First-principles data

tetragonal AgCu2Ga intermetallic in P4/mmm, tetragonal, on the lattice of RhCu2Ga / MACE-MPA-0 (machine-learned potential) (remark: without LO-TO splitting) / highest zone-center phonon: 241 cm⁻¹
hexagonal GaB2 (gallium boride) in P6/mmm, hexagonal / HSE / volume: 9 Å³ per atom